Relaxed structures from a DFT study of Cd on W's site in free-standing monolayer 2H-WS2

They can include metastable forms and reference structures, such as a clean host or a free molecule. Learned potentials proposed many of the starting structures, and made any amorphous part.

A slab (CdS72W35, charge -1, net moment 1 μB), relaxed in r2SCAN+rVV10:
108
Lattice="19.0199 0 0 -9.5099 16.4717 0 0 0 19" pbc="T T F"
S 6.342 1.834 7.937
S 9.51 1.835 7.937
S 12.677 1.834 7.937
S -0.001 2.063 7.877
S 4.758 4.578 7.937
S 7.926 4.578 7.938
S 11.094 4.578 7.938
S 14.261 4.577 7.938
S -1.601 4.657 7.93
S 1.601 4.657 7.93
S -3.175 7.343 7.933
S 3.175 7.344 7.933
S 6.342 7.322 7.937
S 9.51 7.321 7.938
S 12.677 7.322 7.937
S 0 7.358 7.931
S -4.742 10.058 7.933
S -1.58 10.073 7.932
S 1.58 10.073 7.932
S 4.742 10.058 7.933
S 7.925 10.063 7.937
S 11.094 10.063 7.937
S -6.289 12.767 7.933
S -3.143 12.797 7.931
S 0 12.807 7.932
S 3.143 12.798 7.931
S 6.289 12.767 7.933
S -7.744 15.463 7.894
S -4.677 15.533 7.927
S 4.677 15.533 7.928
S 7.744 15.464 7.895
S -1.566 15.552 7.933
S 1.566 15.552 7.933
S 3.148 1.823 7.964
S 15.872 1.822 7.965
S 9.51 12.825 7.956
Cd 0.001 0.023 9.499
W 9.51 0.001 9.5
W 4.755 2.746 9.5
W 7.926 2.748 9.5
W 11.094 2.748 9.5
W 14.264 2.746 9.5
W -1.587 2.858 9.5
W 1.586 2.857 9.5
W -3.185 5.527 9.5
W 0 5.548 9.5
W 3.184 5.527 9.5
W 6.341 5.494 9.5
W 9.51 5.493 9.5
W 12.678 5.494 9.5
W -4.756 8.24 9.5
W 4.756 8.24 9.5
W 7.925 8.236 9.5
W 11.095 8.236 9.5
W -1.586 8.255 9.5
W 1.586 8.255 9.5
W -6.32 10.957 9.5
W -3.158 10.976 9.5
W 0 10.984 9.5
W 3.158 10.976 9.5
W 6.32 10.957 9.5
W 9.51 10.981 9.5
W -7.853 13.674 9.5
W -4.71 13.705 9.5
W -1.572 13.721 9.5
W 1.571 13.721 9.5
W 4.71 13.705 9.5
W 7.853 13.675 9.5
W -6.244 16.415 9.5
W 6.244 16.415 9.5
W -3.133 16.468 9.5
W 3.133 16.469 9.501
S 3.148 1.823 11.035
S 15.872 1.823 11.036
S 9.51 12.825 11.044
S 6.342 1.834 11.063
S 9.51 1.835 11.063
S 12.677 1.834 11.063
S 0 2.063 11.123
S 4.758 4.578 11.062
S 7.926 4.578 11.062
S 11.094 4.578 11.062
S 14.261 4.578 11.063
S -1.601 4.657 11.07
S 1.601 4.657 11.069
S -3.175 7.344 11.067
S 3.175 7.344 11.066
S 6.342 7.322 11.063
S 9.51 7.321 11.062
S 12.677 7.322 11.063
S 0 7.358 11.069
S -4.742 10.058 11.067
S -1.58 10.072 11.068
S 1.58 10.072 11.068
S 4.742 10.058 11.067
S 7.925 10.063 11.063
S 11.095 10.064 11.063
S -6.289 12.767 11.067
S -3.143 12.797 11.069
S 0 12.807 11.068
S 3.143 12.797 11.069
S 6.289 12.767 11.067
S -7.743 15.463 11.105
S -4.677 15.533 11.073
S 4.677 15.534 11.073
S 7.745 15.465 11.105
S -1.566 15.552 11.067
S 1.565 15.552 11.067

A slab (CdS72W35, charge -1, net moment 3 μB), relaxed in r2SCAN+rVV10:
108
Lattice="19.0199 0 0 -9.5099 16.4717 0 0 0 19" pbc="T T F"
S 6.342 1.83 7.937
S 9.509 1.831 7.935
S 12.676 1.83 7.936
S -0.002 2.03 7.885
S -1.6 4.647 7.926
S 1.599 4.646 7.927
S 4.758 4.575 7.936
S 7.926 4.574 7.937
S 11.093 4.574 7.937
S 14.261 4.575 7.936
S -3.175 7.338 7.932
S 0 7.35 7.93
S 3.173 7.337 7.932
S 6.342 7.318 7.936
S 9.509 7.318 7.937
S 12.677 7.318 7.936
S -4.742 10.052 7.932
S -1.58 10.067 7.93
S 1.579 10.067 7.931
S 4.741 10.052 7.933
S 7.925 10.061 7.938
S 11.094 10.061 7.938
S -6.285 12.761 7.928
S -3.144 12.794 7.931
S -0.001 12.803 7.931
S 3.143 12.794 7.932
S 6.284 12.761 7.929
S -7.749 15.452 7.885
S -4.685 15.53 7.927
S -1.568 15.549 7.932
S 1.567 15.549 7.932
S 4.684 15.531 7.927
S 7.749 15.455 7.885
S 3.153 1.819 7.961
S 15.866 1.818 7.961
S 9.509 12.829 7.962
W 4.755 2.744 9.499
W 7.926 2.744 9.499
W 11.092 2.744 9.498
W 14.263 2.744 9.499
W 1.59 2.849 9.499
W -1.592 2.851 9.499
W -3.182 5.521 9.498
W -0.001 5.537 9.498
W 3.181 5.52 9.499
W 6.341 5.49 9.499
W 9.509 5.489 9.499
W 12.678 5.49 9.499
W -4.755 8.234 9.498
W -1.586 8.25 9.498
W 1.585 8.249 9.498
W 4.754 8.234 9.499
W 7.924 8.232 9.5
W 11.095 8.232 9.499
W -6.318 10.954 9.5
W -3.158 10.971 9.498
W -0.001 10.979 9.498
W 3.156 10.971 9.499
W 6.317 10.953 9.5
W 9.509 10.978 9.501
W -7.837 13.665 9.5
W -4.714 13.701 9.499
W -1.572 13.717 9.498
W 1.57 13.717 9.499
W 4.712 13.701 9.5
W 7.836 13.667 9.501
W -6.244 16.422 9.5
W 6.244 16.422 9.5
Cd -9.508 16.468 9.498
W -3.137 16.463 9.499
W -0.001 16.469 9.498
W 3.136 16.464 9.499
S 3.153 1.819 11.038
S 15.866 1.819 11.037
S 9.509 12.829 11.039
S 6.342 1.83 11.061
S 9.509 1.831 11.062
S 12.676 1.83 11.061
S -0.002 2.031 11.114
S -1.6 4.648 11.071
S 1.599 4.646 11.07
S 4.757 4.575 11.061
S 7.926 4.574 11.06
S 11.094 4.574 11.06
S 14.261 4.575 11.061
S -3.174 7.338 11.065
S -0.001 7.35 11.066
S 3.173 7.337 11.065
S 6.341 7.317 11.062
S 9.509 7.317 11.061
S 12.677 7.318 11.062
S -4.741 10.051 11.065
S -1.58 10.067 11.066
S 1.579 10.067 11.066
S 4.74 10.051 11.066
S 7.924 10.06 11.062
S 11.095 10.061 11.062
S -6.284 12.76 11.072
S -3.143 12.794 11.066
S -0.001 12.803 11.066
S 3.142 12.794 11.067
S 6.283 12.761 11.072
S -7.749 15.453 11.115
S -4.684 15.53 11.072
S -1.567 15.548 11.065
S 1.566 15.549 11.065
S 4.683 15.531 11.072
S 7.75 15.456 11.115

A slab (CdS72W35, charge -1, net moment 1 μB), relaxed in HSE06:
108
Lattice="18.9535 0 0 -9.4768 16.4142 0 0 0 19" pbc="T T F"
S 6.322 1.825 7.942
S 9.477 1.826 7.941
S 12.631 1.826 7.941
S 0 2.057 7.882
S -1.595 4.639 7.934
S 1.596 4.638 7.934
S 4.743 4.56 7.942
S 7.899 4.56 7.942
S 11.055 4.56 7.942
S 14.211 4.561 7.941
S -3.164 7.316 7.937
S 0 7.33 7.935
S 3.164 7.316 7.937
S 6.32 7.294 7.941
S 9.477 7.293 7.942
S 12.633 7.295 7.941
S -4.725 10.02 7.937
S -1.575 10.035 7.936
S 1.575 10.035 7.936
S 4.725 10.019 7.937
S 7.897 10.026 7.942
S 11.056 10.026 7.942
S -6.264 12.719 7.937
S 3.131 12.75 7.935
S 6.264 12.718 7.937
S -3.132 12.75 7.936
S 0 12.76 7.936
S -7.708 15.401 7.898
S 7.71 15.403 7.898
S -4.659 15.476 7.932
S -1.56 15.495 7.937
S 1.559 15.495 7.937
S 4.658 15.476 7.931
S 3.14 1.815 7.97
S 15.814 1.815 7.969
S 9.477 12.779 7.964
Cd 0.004 0.016 9.5
W 9.477 -0.001 9.5
W 4.741 2.736 9.5
W 7.899 2.737 9.5
W 11.054 2.737 9.499
W 14.212 2.736 9.499
W -1.584 2.848 9.5
W 1.584 2.848 9.5
W -3.173 5.506 9.499
W 0 5.526 9.499
W 3.173 5.506 9.5
W 6.32 5.473 9.5
W 9.477 5.471 9.5
W 12.634 5.473 9.499
W -4.739 8.209 9.5
W -1.58 8.224 9.499
W 1.581 8.224 9.5
W 4.739 8.209 9.5
W 7.898 8.204 9.5
W 11.056 8.204 9.5
W -6.296 10.916 9.501
W -3.146 10.935 9.5
W 0 10.943 9.5
W 3.146 10.935 9.5
W 6.296 10.915 9.5
W 9.476 10.939 9.501
W -7.819 13.621 9.501
W 7.819 13.622 9.5
W -4.692 13.654 9.501
W -1.565 13.67 9.5
W 1.565 13.67 9.5
W 4.692 13.654 9.5
W -6.217 16.357 9.501
W -3.121 16.408 9.5
W 3.121 16.408 9.499
W 6.217 16.357 9.499
S 3.14 1.816 11.031
S 15.813 1.815 11.03
S 9.476 12.779 11.038
S 6.322 1.826 11.058
S 9.477 1.826 11.058
S 12.632 1.826 11.058
S -0.001 2.058 11.118
S -1.595 4.639 11.065
S 1.595 4.639 11.065
S 4.743 4.561 11.058
S 7.899 4.56 11.058
S 11.055 4.56 11.057
S 14.211 4.561 11.057
S -3.164 7.316 11.062
S 0 7.33 11.064
S 3.164 7.316 11.062
S 6.32 7.294 11.059
S 9.477 7.293 11.058
S 12.634 7.294 11.058
S -4.725 10.019 11.063
S -1.574 10.035 11.063
S 1.574 10.035 11.063
S 4.725 10.019 11.063
S 7.897 10.025 11.059
S 11.057 10.026 11.059
S -6.264 12.718 11.064
S -3.131 12.75 11.065
S 3.131 12.75 11.064
S 6.264 12.718 11.063
S 0 12.76 11.063
S -7.709 15.402 11.104
S 7.709 15.404 11.102
S -4.658 15.476 11.07
S -1.559 15.495 11.063
S 1.56 15.495 11.062
S 4.658 15.476 11.068

A slab (CdS72W35, charge -1, net moment 3 μB), relaxed in HSE06:
108
Lattice="18.9535 0 0 -9.4768 16.4142 0 0 0 19" pbc="T T F"
S 6.322 1.825 7.943
S 9.477 1.826 7.942
S 12.632 1.825 7.943
S 0.001 2.034 7.889
S -1.593 4.635 7.932
S 1.595 4.635 7.932
S 4.743 4.562 7.943
S 7.899 4.56 7.943
S 11.056 4.56 7.943
S 14.212 4.562 7.943
S -3.162 7.314 7.938
S 0 7.327 7.937
S 3.163 7.314 7.938
S 6.32 7.294 7.942
S 9.477 7.294 7.943
S 12.634 7.294 7.942
S -4.723 10.018 7.938
S -1.574 10.034 7.937
S 1.574 10.034 7.937
S 4.724 10.018 7.938
S 7.897 10.026 7.943
S 11.057 10.027 7.943
S -6.26 12.716 7.933
S 6.26 12.716 7.933
S -3.132 12.751 7.937
S 0 12.76 7.937
S 3.132 12.75 7.937
S -7.715 15.397 7.891
S 7.714 15.396 7.889
S -4.666 15.477 7.933
S -1.561 15.496 7.938
S 1.561 15.496 7.938
S 4.666 15.477 7.932
S 3.145 1.815 7.969
S 15.811 1.814 7.969
S 9.477 12.784 7.969
Cd -0.002 0 9.498
W 9.477 -0.001 9.5
W 4.742 2.737 9.5
W 7.9 2.736 9.5
W 11.054 2.736 9.5
W 14.213 2.737 9.5
W -1.587 2.846 9.5
W 1.588 2.846 9.5
W -3.17 5.504 9.5
W 0.001 5.521 9.5
W 3.171 5.504 9.5
W 6.32 5.473 9.5
W 9.477 5.471 9.5
W 12.634 5.473 9.5
W -4.738 8.207 9.5
W -1.58 8.223 9.5
W 1.581 8.223 9.5
W 4.738 8.207 9.5
W 7.897 8.204 9.501
W 11.057 8.204 9.501
W -6.295 10.916 9.501
W -3.145 10.934 9.5
W 0 10.943 9.5
W 3.146 10.934 9.501
W 6.295 10.916 9.501
W 9.477 10.939 9.501
W -7.806 13.616 9.501
W 7.806 13.616 9.501
W -4.695 13.654 9.501
W -1.565 13.671 9.5
W 1.565 13.671 9.5
W 4.695 13.653 9.501
W -6.218 16.366 9.501
W -3.124 16.407 9.501
W 3.125 16.407 9.5
W 6.218 16.365 9.5
S 3.145 1.815 11.033
S 15.811 1.814 11.031
S 9.477 12.784 11.033
S 6.322 1.825 11.058
S 9.477 1.826 11.059
S 12.632 1.825 11.058
S 0 2.034 11.111
S -1.593 4.635 11.068
S 1.595 4.635 11.068
S 4.742 4.562 11.058
S 7.899 4.56 11.058
S 11.056 4.56 11.058
S 14.212 4.562 11.058
S -3.162 7.314 11.062
S 0 7.327 11.064
S 3.163 7.314 11.062
S 6.32 7.294 11.059
S 9.477 7.293 11.058
S 12.634 7.294 11.059
S -4.723 10.018 11.063
S -1.574 10.034 11.064
S 1.574 10.034 11.064
S 4.724 10.018 11.063
S 7.897 10.026 11.058
S 11.057 10.027 11.058
S -6.259 12.717 11.069
S 6.26 12.716 11.069
S -3.131 12.751 11.064
S 0 12.76 11.064
S 3.131 12.75 11.064
S -7.716 15.398 11.11
S 7.715 15.397 11.111
S -4.665 15.477 11.069
S -1.561 15.496 11.063
S 1.561 15.496 11.062
S 4.666 15.477 11.068

A slab (CdS72W35, charge -1, net moment 1 μB), relaxed in HSE06:
108
Lattice="18.9535 0 0 -9.4768 16.4142 0 0 0 19" pbc="T T F"
S 6.322 1.825 7.942
S 9.477 1.825 7.942
S 12.631 1.824 7.942
S 0 2.057 7.882
S -1.595 4.638 7.934
S 1.595 4.638 7.935
S 4.743 4.56 7.943
S 7.899 4.56 7.943
S 11.055 4.56 7.943
S 14.211 4.56 7.942
S -3.164 7.315 7.938
S 0 7.329 7.936
S 3.164 7.314 7.938
S 6.32 7.293 7.942
S 9.477 7.293 7.943
S 12.633 7.293 7.942
S -4.725 10.019 7.938
S -1.575 10.034 7.937
S 1.574 10.033 7.937
S 4.724 10.018 7.938
S 7.897 10.025 7.942
S 11.056 10.025 7.943
S -6.264 12.717 7.937
S -3.131 12.749 7.936
S 3.13 12.749 7.936
S 6.263 12.716 7.936
S -0.001 12.759 7.937
S -7.709 15.4 7.899
S 7.708 15.4 7.897
S -4.659 15.475 7.932
S -1.56 15.494 7.938
S 1.559 15.494 7.937
S 4.658 15.474 7.931
S 3.141 1.815 7.97
S 15.813 1.814 7.97
S 9.476 12.778 7.964
Cd 0 0.014 9.498
W 4.742 2.735 9.501
W 7.899 2.736 9.5
W 11.054 2.736 9.5
W 14.212 2.735 9.5
W -1.585 2.847 9.5
W 1.585 2.847 9.5
W -3.173 5.505 9.5
W 0 5.525 9.5
W 3.173 5.505 9.5
W 6.32 5.472 9.5
W 9.477 5.471 9.5
W 12.634 5.472 9.5
W -4.739 8.208 9.5
W -1.581 8.223 9.5
W 1.58 8.223 9.5
W 4.739 8.207 9.5
W 7.897 8.203 9.501
W 11.056 8.204 9.501
W -6.296 10.915 9.501
W -3.146 10.934 9.5
W 0 10.942 9.5
W 3.146 10.934 9.5
W 6.296 10.914 9.501
W 9.476 10.938 9.501
W -7.818 13.62 9.501
W 7.817 13.62 9.5
W -4.692 13.653 9.501
W -1.566 13.669 9.5
W 1.565 13.669 9.5
W 4.691 13.652 9.5
W -6.217 16.357 9.501
W -3.121 16.407 9.501
W 0 16.412 9.5
W 3.12 16.407 9.5
W 6.217 16.356 9.5
S 3.141 1.815 11.031
S 15.813 1.814 11.03
S 9.476 12.778 11.037
S 6.322 1.825 11.059
S 9.477 1.825 11.059
S 12.631 1.824 11.058
S 0 2.056 11.118
S -1.595 4.638 11.066
S 1.595 4.638 11.066
S 4.743 4.56 11.058
S 7.899 4.559 11.058
S 11.055 4.559 11.058
S 14.211 4.56 11.058
S -3.164 7.315 11.062
S 0 7.329 11.065
S 3.163 7.314 11.063
S 6.32 7.293 11.059
S 9.477 7.292 11.058
S 12.633 7.293 11.059
S -4.725 10.018 11.063
S -1.575 10.034 11.064
S 1.574 10.033 11.064
S 4.724 10.018 11.063
S 7.896 10.024 11.059
S 11.056 10.025 11.059
S -6.264 12.717 11.065
S -3.131 12.749 11.065
S 3.13 12.749 11.065
S 6.263 12.716 11.064
S 0 12.759 11.064
S -7.71 15.401 11.102
S 7.709 15.401 11.102
S -4.659 15.475 11.069
S -1.559 15.494 11.063
S 1.559 15.494 11.063
S 4.658 15.475 11.069

A slab (CdS72W35, charge -2), relaxed in r2SCAN+rVV10:
108
Lattice="19.0199 0 0 -9.5099 16.4717 0 0 0 19" pbc="T T F"
S 6.343 1.832 7.934
S 9.512 1.832 7.934
S 12.68 1.832 7.934
S 0.001 2.049 7.893
S 1.602 4.65 7.929
S 4.758 4.577 7.934
S 7.927 4.576 7.934
S 11.096 4.576 7.934
S 14.264 4.576 7.934
S -1.6 4.651 7.928
S -3.171 7.34 7.929
S 3.174 7.34 7.929
S 6.342 7.321 7.934
S 9.511 7.321 7.934
S 12.681 7.321 7.934
S 0.002 7.354 7.927
S -4.738 10.055 7.929
S -1.578 10.07 7.928
S 1.581 10.07 7.928
S 4.741 10.055 7.929
S 7.927 10.065 7.934
S 11.096 10.064 7.934
S -6.281 12.761 7.929
S -3.14 12.795 7.927
S 0.002 12.805 7.928
S 3.143 12.795 7.927
S 6.284 12.761 7.929
S -7.731 15.446 7.891
S 7.736 15.448 7.894
S -4.681 15.533 7.929
S -1.566 15.549 7.929
S 1.568 15.549 7.929
S 4.683 15.533 7.929
S 3.154 1.82 7.961
S 15.871 1.819 7.962
S 9.512 12.834 7.961
Cd 0.004 -0.001 9.5
W 4.755 2.745 9.497
W 7.928 2.745 9.496
W 11.096 2.745 9.496
W 14.268 2.745 9.497
W -1.586 2.849 9.499
W 1.592 2.845 9.499
W -3.18 5.526 9.497
W 0.001 5.547 9.498
W 3.182 5.526 9.497
W 6.342 5.492 9.496
W 9.511 5.491 9.495
W 12.681 5.492 9.496
W -4.751 8.238 9.496
W 4.754 8.238 9.496
W 7.926 8.236 9.496
W 11.097 8.235 9.496
W -1.583 8.253 9.496
W 1.586 8.253 9.496
W -6.314 10.954 9.497
W -3.154 10.973 9.496
W 0.001 10.981 9.496
W 3.157 10.973 9.496
W 6.316 10.954 9.497
W 9.511 10.983 9.497
W -7.837 13.673 9.5
W -4.705 13.699 9.498
W -1.569 13.718 9.496
W 1.572 13.718 9.497
W 4.708 13.699 9.498
W 7.841 13.673 9.499
W -6.248 16.426 9.499
W 6.251 16.423 9.5
W -3.132 16.464 9.497
W 0.001 16.469 9.496
W 3.135 16.464 9.497
S 3.156 1.821 11.037
S 15.869 1.82 11.036
S 9.512 12.831 11.037
S 6.344 1.832 11.059
S 9.512 1.832 11.058
S 12.679 1.833 11.059
S 0.001 2.052 11.107
S 4.759 4.578 11.059
S 7.927 4.576 11.057
S 11.096 4.576 11.057
S 14.263 4.577 11.059
S -1.6 4.654 11.068
S 1.602 4.652 11.067
S -3.171 7.341 11.063
S 3.174 7.341 11.063
S 6.343 7.321 11.058
S 9.511 7.32 11.057
S 12.68 7.32 11.058
S 0.002 7.356 11.066
S -4.738 10.054 11.064
S -1.577 10.07 11.064
S 1.58 10.07 11.064
S 4.74 10.054 11.064
S 7.927 10.063 11.059
S 11.096 10.063 11.059
S -6.28 12.759 11.067
S -3.138 12.794 11.066
S 0.002 12.804 11.065
S 3.141 12.794 11.066
S 6.283 12.759 11.067
S -7.73 15.445 11.109
S 7.735 15.447 11.106
S -4.678 15.532 11.068
S -1.565 15.549 11.064
S 1.567 15.549 11.064
S 4.68 15.533 11.068

A slab (CdS72W35, charge -2, net moment 2 μB), relaxed in r2SCAN+rVV10:
108
Lattice="19.0199 0 0 -9.5099 16.4717 0 0 0 19" pbc="T T F"
S 6.349 1.831 7.944
S 9.511 1.83 7.944
S 12.679 1.829 7.944
S -0.009 2.019 7.894
S 1.598 4.629 7.936
S 4.76 4.583 7.944
S 7.928 4.577 7.945
S 11.095 4.575 7.946
S 14.264 4.574 7.943
S -1.599 4.651 7.929
S -3.173 7.339 7.94
S 0 7.347 7.938
S 3.169 7.333 7.938
S 6.341 7.321 7.944
S 9.51 7.321 7.946
S 12.678 7.32 7.944
S 4.734 10.049 7.939
S -4.741 10.054 7.94
S -1.582 10.067 7.938
S 1.574 10.065 7.939
S 7.924 10.065 7.944
S 11.094 10.066 7.943
S -6.282 12.762 7.93
S -3.147 12.797 7.938
S -0.006 12.802 7.939
S 3.133 12.789 7.937
S 6.271 12.756 7.929
S 7.72 15.44 7.877
S -7.764 15.455 7.894
S -4.7 15.541 7.936
S -1.574 15.549 7.939
S 1.56 15.547 7.94
S 4.671 15.524 7.928
S 3.178 1.835 7.952
S 15.875 1.813 7.971
S 9.508 12.84 7.971
W 4.762 2.749 9.504
W 7.93 2.746 9.506
W 11.095 2.743 9.506
W 14.269 2.741 9.504
W 1.625 2.819 9.502
W -1.574 2.856 9.502
W -3.179 5.522 9.505
W -0.002 5.534 9.504
W 3.174 5.519 9.505
W 6.343 5.494 9.506
W 9.511 5.491 9.507
W 12.681 5.491 9.506
W -4.754 8.236 9.506
W -1.585 8.25 9.506
W 1.583 8.247 9.506
W 4.749 8.233 9.506
W 7.924 8.237 9.506
W 11.096 8.236 9.506
W -6.317 10.958 9.505
W -3.158 10.973 9.506
W -0.005 10.978 9.507
W 3.15 10.968 9.506
W 6.311 10.953 9.505
W 9.509 10.986 9.504
W -7.825 13.68 9.502
W -4.718 13.703 9.505
W -1.576 13.719 9.506
W 1.564 13.715 9.506
W 4.701 13.695 9.504
W 7.819 13.66 9.502
W 6.228 16.411 9.502
W -6.255 16.469 9.502
W -3.143 16.461 9.505
W -0.006 16.468 9.506
W 3.131 16.46 9.505
Cd 9.488 16.458 9.495
S 15.877 1.812 11.033
S 9.508 12.842 11.034
S 3.176 1.834 11.054
S 6.348 1.831 11.067
S 9.511 1.83 11.068
S 12.681 1.829 11.066
S -0.009 2.015 11.107
S -1.598 4.649 11.078
S 1.598 4.627 11.071
S 4.759 4.581 11.067
S 7.927 4.576 11.068
S 11.096 4.575 11.067
S 14.265 4.573 11.067
S -3.173 7.338 11.072
S 0 7.346 11.073
S 3.169 7.332 11.073
S 6.341 7.321 11.068
S 9.51 7.322 11.067
S 12.678 7.32 11.068
S 4.735 10.05 11.072
S -4.742 10.055 11.072
S -1.583 10.067 11.075
S 1.575 10.065 11.074
S 7.924 10.067 11.066
S 11.093 10.067 11.067
S -6.284 12.763 11.078
S -3.148 12.798 11.073
S -0.006 12.802 11.074
S 3.134 12.79 11.074
S 6.273 12.758 11.078
S 7.723 15.442 11.123
S -7.767 15.457 11.107
S -4.703 15.541 11.072
S -1.575 15.549 11.073
S 1.561 15.547 11.072
S 4.674 15.524 11.078

A slab (CdS72W35, charge -2), relaxed in HSE06:
108
Lattice="18.9535 0 0 -9.4768 16.4142 0 0 0 19" pbc="T T F"
S 6.322 1.826 7.942
S 9.477 1.825 7.942
S 12.633 1.825 7.941
S 0 2.054 7.898
S -1.596 4.638 7.935
S 1.597 4.636 7.935
S 4.742 4.561 7.942
S 7.899 4.56 7.942
S 11.056 4.56 7.942
S 14.213 4.561 7.942
S -3.161 7.316 7.937
S 0 7.329 7.934
S 3.162 7.315 7.937
S 6.319 7.294 7.942
S 9.477 7.294 7.942
S 12.635 7.294 7.942
S -4.722 10.019 7.937
S -1.573 10.035 7.936
S 1.573 10.034 7.936
S 4.722 10.018 7.937
S 7.897 10.027 7.942
S 11.056 10.027 7.942
S -6.26 12.714 7.936
S -3.13 12.75 7.935
S 3.129 12.749 7.934
S 6.26 12.713 7.935
S 0 12.76 7.936
S -7.698 15.387 7.896
S 7.698 15.387 7.897
S -4.664 15.478 7.936
S -1.561 15.494 7.937
S 1.561 15.494 7.937
S 4.662 15.478 7.935
S 3.145 1.815 7.967
S 15.812 1.813 7.968
S 9.477 12.783 7.967
Cd 0.002 -0.001 9.5
W 4.74 2.737 9.499
W 7.9 2.736 9.499
W 11.055 2.736 9.499
W 14.216 2.735 9.499
W -1.582 2.84 9.499
W 1.587 2.838 9.499
W -3.171 5.508 9.499
W 0 5.528 9.499
W 3.171 5.508 9.499
W 6.32 5.472 9.499
W 9.477 5.471 9.499
W 12.635 5.472 9.499
W -4.736 8.209 9.499
W -1.579 8.224 9.499
W 1.579 8.224 9.499
W 4.736 8.208 9.499
W 7.897 8.205 9.499
W 11.057 8.205 9.499
W -6.292 10.914 9.5
W -3.144 10.935 9.499
W 0 10.943 9.499
W 3.144 10.934 9.499
W 6.292 10.914 9.499
W 9.477 10.941 9.5
W -7.812 13.621 9.5
W 4.689 13.65 9.499
W 7.811 13.621 9.5
W -4.69 13.65 9.5
W -1.565 13.67 9.499
W 1.565 13.669 9.499
W -6.225 16.369 9.5
W -3.121 16.406 9.5
W 0 16.411 9.499
W 3.122 16.406 9.499
W 6.226 16.364 9.499
S 3.146 1.816 11.033
S 15.812 1.813 11.031
S 9.477 12.783 11.033
S 6.322 1.826 11.057
S 9.478 1.825 11.056
S 12.633 1.825 11.056
S 0 2.054 11.101
S -1.596 4.638 11.064
S 1.597 4.637 11.063
S 4.742 4.562 11.057
S 7.899 4.56 11.056
S 11.056 4.56 11.056
S 14.213 4.561 11.056
S -3.161 7.315 11.061
S 0 7.329 11.064
S 3.162 7.315 11.062
S 6.319 7.294 11.056
S 9.477 7.294 11.056
S 12.635 7.294 11.056
S -4.722 10.018 11.062
S -1.573 10.034 11.063
S 1.573 10.034 11.063
S 4.722 10.018 11.062
S 7.897 10.026 11.057
S 11.056 10.027 11.057
S -6.26 12.714 11.064
S -3.13 12.75 11.064
S 3.129 12.749 11.064
S 6.259 12.713 11.063
S 0 12.76 11.063
S -7.698 15.387 11.104
S 7.698 15.387 11.101
S -4.663 15.478 11.064
S -1.561 15.494 11.062
S 1.561 15.494 11.062
S 4.662 15.478 11.063

A slab (CdS72W35, charge -2, net moment 2 μB), relaxed in HSE06:
108
Lattice="18.9535 0 0 -9.4768 16.4142 0 0 0 19" pbc="T T F"
S 6.332 1.826 7.949
S 9.481 1.825 7.949
S 12.636 1.823 7.949
S -0.005 2.021 7.895
S -1.591 4.637 7.934
S 1.597 4.613 7.941
S 4.748 4.571 7.949
S 7.903 4.563 7.95
S 14.216 4.56 7.948
S -3.16 7.315 7.944
S 0.002 7.323 7.942
S 3.16 7.309 7.943
S 6.321 7.298 7.949
S 12.636 7.295 7.949
S -4.722 10.02 7.945
S -1.575 10.033 7.943
S 1.57 10.03 7.943
S 4.718 10.014 7.944
S 7.897 10.031 7.949
S 11.057 10.031 7.949
S -6.256 12.718 7.935
S 3.121 12.745 7.941
S 6.246 12.709 7.933
S -3.134 12.754 7.943
S -0.005 12.758 7.943
S -7.728 15.399 7.895
S 7.688 15.382 7.884
S -4.683 15.49 7.941
S -1.567 15.496 7.943
S 1.555 15.493 7.944
S 4.652 15.468 7.933
S 3.177 1.834 7.955
S 15.822 1.809 7.977
S 11.059 4.56 7.951
S 9.479 7.297 7.951
S 9.477 12.797 7.978
W 3.248 0.006 9.502
W 4.752 2.743 9.504
W 7.906 2.739 9.507
W 11.059 2.735 9.507
W 14.219 2.734 9.504
W -1.565 2.849 9.501
W 1.63 2.809 9.501
W -3.166 5.504 9.505
W 0.001 5.516 9.504
W 3.166 5.502 9.505
W 6.326 5.477 9.507
W 9.48 5.473 9.507
W 12.638 5.473 9.507
W -4.736 8.209 9.506
W -1.578 8.222 9.506
W 1.58 8.219 9.506
W 4.734 8.205 9.507
W 7.898 8.209 9.507
W 11.059 8.208 9.507
W -6.293 10.92 9.505
W -3.145 10.937 9.506
W -0.003 10.941 9.507
W 3.14 10.93 9.506
W 6.289 10.914 9.505
W 9.477 10.947 9.505
W -7.792 13.634 9.502
W 4.683 13.647 9.504
W 7.788 13.609 9.502
W -4.7 13.657 9.504
W -1.569 13.672 9.506
W 1.559 13.668 9.506
W -3.128 16.405 9.505
W -0.004 16.411 9.507
W 3.119 16.403 9.505
W 6.202 16.353 9.501
Cd 9.464 16.406 9.495
S 3.174 1.833 11.05
S 15.824 1.808 11.027
S 9.477 12.8 11.028
S 6.33 1.826 11.062
S 9.481 1.825 11.064
S 12.638 1.823 11.062
S -0.005 2.018 11.105
S -1.59 4.634 11.072
S 1.596 4.61 11.066
S 4.746 4.569 11.062
S 7.903 4.562 11.064
S 11.059 4.56 11.063
S 14.217 4.558 11.062
S -3.16 7.313 11.067
S 0.002 7.32 11.068
S 3.159 7.308 11.069
S 6.321 7.298 11.064
S 9.479 7.297 11.063
S 12.636 7.295 11.064
S -4.723 10.021 11.067
S -1.576 10.033 11.07
S 1.57 10.03 11.07
S 4.719 10.015 11.068
S 7.898 10.033 11.062
S 11.056 10.033 11.063
S -6.259 12.72 11.073
S 3.123 12.746 11.07
S 6.249 12.712 11.074
S -3.136 12.755 11.069
S -0.005 12.758 11.07
S -7.732 15.401 11.105
S 7.692 15.384 11.117
S -4.686 15.491 11.067
S -1.568 15.496 11.069
S 1.556 15.493 11.068
S 4.656 15.47 11.075
